Calculated properties

| Compound | Symmetry | Functional | Result |
|---|---|---|---|
| Br4Cl2Cs2Np | C2/m | r²SCAN+rVV10 | energy above hull 7 meV/atom; cohesive energy 3.75 eV/atom; density 4.72 g/cm³; formation energy with spin-orbit coupling -2.082 eV/atom |
| MgPt2Ga intermetallic | I4/mmm | r2SCAN meta-GGA | elastic constant (C11) 227 GPa; elastic constant (C12) 171 GPa; elastic constant (C13) 127 GPa; elastic constant (C33) 237 GPa; elastic constant (C44) 75.7 GPa; elastic constant (C66) 129 GPa |
| Sc3Mg2Cu3 | Immm | r2SCAN meta-GGA | absorption of a small sphere in water (400 to 700 nm) 27 μm²/μm³; absorption of a small sphere in water (700 to 1350 nm) 6.1 μm²/μm³ |
| Mg4Au2In5 | P2/m | r2SCAN meta-GGA | interband ε2 (0.5 eV) 179; interband ε2 (0.75 eV) 98; interband ε2 (1 eV) 60; interband ε2 (1.25 eV) 49; interband ε2 (1.5 eV) 32; interband ε2 (2 eV) 16 |